DFT results

non-crystalline InGaZnO₄, Ga atom (bonded to 5 O; to 6 O without the defect; 3.65 Å from the defect) at an O vacancy holding two H (charge 0; as two H on metals; the missing O was bonded to 1 Ga and 3 Zn; nearest metals Zn at 1.7 Å, Zn at 1.9 Å, Zn at 2.5 Å, Ga at 3.1 Å and In at 3.4 Å) / HSE06 on r2SCAN geometries (remark: such values missed their lab check; a learned potential made the glass) / ⁷¹Ga NMR quadrupolar coupling parameter C_Q 15.4 MHz